With PBEsol, we obtain for the neutral Al vacancy (V(Al)) in β-cobalt aluminide (32-atom host supercell) (remark: doubtful: the average over energy may be far from the value at the Fermi level itself, and can even change the other way) a near-Fermi-level density of states (DOS, window half-width ≈ 0.4 eV) of 0.412 states/eV per atom.
With PBE, we obtain for Sn substituting for In (next to 4 P) in In2Ga2P3Bi (Cm) (25% Sn) a near-Fermi-level density of states (DOS, window half-width ≈ 0.4 eV) of 0.205 states/eV per atom.
With PBEsol, we obtain for ordered LaMg2.5Cd1.5 (No. 21) a near-Fermi-level density of states (DOS, window half-width ≈ 0.4 eV) of 0.724 states/eV per atom.
With PBEsol, we obtain for a Rh substitutional on Pd (Rh(Pd)) in pyrite-type palladium diselenide (1-in-8 replacement) a near-Fermi-level density of states (DOS, window half-width ≈ 0.4 eV) of 0.562 states/eV per atom.
With PBEsol, we obtain for Bi substituting for V in VNb2CN2 (P-6m2) (1 in 4) a near-Fermi-level density of states (DOS, window half-width ≈ 0.4 eV) of 0.471 states/eV per atom.
Calculations on Ti4HgPbC2 (No. 187) with PBEsol yield a near-Fermi-level density of states (DOS, window half-width ≈ 0.4 eV) of 0.503 states/eV per atom.
Calculations on the neutral Si vacancy (V(Si)) (next to 4 Ni and 1 Pt) in ordered PtNiGe0.5Si1.5 (No. 6) (32-atom host supercell) with r2SCAN yield a near-Fermi-level density of states (DOS, window half-width ≈ 0.4 eV) of 0.246 states/eV per atom.
Calculations on neutral Hf on the Zr site (Hf(Zr)) in HfZrN (No. 31) (24-atom host supercell) with PBEsol yield a near-Fermi-level density of states (DOS, window half-width ≈ 0.4 eV) of 0.458 states/eV per atom.
With r2SCAN+D3(BJ), we obtain for a neutral S vacancy (next to 2 Nb and 1 Sn) in SnNbVS6 (Cm) (27-atom cell) a near-Fermi-level density of states (DOS, window half-width ≈ 0.4 eV) of 0.303 states/eV per atom, a near-E_F spin polarization of 23.25 %, a total spin magnetic moment of the cell of 4.984 μ_B and a largest on-site spin moment of 1.325 μ_B.
Calculations on B20 NiSi (P213) with PW91 yield a near-Fermi-level density of states (DOS, window half-width ≈ 0.4 eV) of 0.379 states/eV per atom.
Calculations on RhPtPb4 (Cmme) with PBE yield a near-Fermi-level density of states (DOS, window half-width ≈ 0.4 eV) of 0.527 states/eV per atom.
With GFN1-xTB (tight binding), we obtain for ZrMoS4 (No. 187) (remark: doubtful: it relaxed to a cell whose proportions differ from the given one's by over 8%) a near-Fermi-level density of states (DOS, window half-width ≈ 0.4 eV) of 0.218 states/eV per atom.